We ran HSE06 ΔSCF on a Si atom (bonded to 1 H at 1.46 Å and 3 O at 1.63 to 1.65 Å; bonded to the added H; 1.9 Å into the amorphous SiO2 from the interface) at a regular Si-Si bond with added H (charge -1; 0.5 Å into the Si from the interface) in a stack of atomistic model 3 of SiO2 on the (001) surface of silicon (remark: atoms' shifts narrowly missed their lab check; one small model of the interface; the passivant doesn't stay bonded at the defect; the named bond stays whole, and another breaks; the frozen core made Si's shifts 12% too large in test molecules; includes this model's interface dipole) and found that its Si 2p core-level binding-energy shift ΔEB from the average peak position inside the pristine silicon is 2.58 eV.